- amorphous SiO$_{2}$ surface model (OH coverage = 4.1 nm⁻²), band of the Si-O stretch of OH bonded to Si (mixed with the motion of the slab's own bonds; 3 modes per cell) at the reacting site before the step O-H* + Si(nPr)(OMe)3 → O-Si(nPr)(OMe)2* + MeOH, lateral cell size 1.5 nm²: PBEsol (remark: not checked against measurements; one small patch, and a learned potential made the glass; less sure, as it couples to atoms that were held; rough, from few k-points) I$_{IR}$ per cell (in-plane, x + y) 490 km/mol
- H-terminated Si(110) (apart from the reaction site), band of the twist of SiH2 bonded to Cl and Si (one mode per cell) at the reacting site before the step SiH2Cl* → SiH* + HCl(g) (at two bonded surface atoms (Si-SiH2Cl and Si-H)), lateral cell size 1.3 nm²: PBEsol (remark: not checked against measurements) infrared band strength per cell for out-of-plane polarisation 0.0 km/mol
- amorphous Si$_{3}$N$_{4}$ slab bearing 4.3 NH$_{2}$ and 4.3 NH per square nanometer of surface, band of the antisymmetric N-H stretch of NH2 bonded to Si (the lower in wavenumber of 2 such; 2 modes per cell), lateral cell size 1.2 nm²: PBEsol (remark: not checked against measurements; one small patch, and a learned potential made the glass) infrared band strength per cell for out-of-plane polarisation 3.9 km/mol
- bare m-HfO$_{2}$(-111), band of the antisymmetric Hf-O stretch of O bonded to three Hf (mixed with the skeletal bend at Hf bonded to seven O; one mode per cell) at the reacting site after the step HfCl4 → HfCl3* + Cl*, lateral cell size 1.3 nm²: PBEsol (remark: not checked against measurements; the product may have lower forms; rough, from few k-points) I$_{IR}$ per cell (in-plane, x + y) 340 km/mol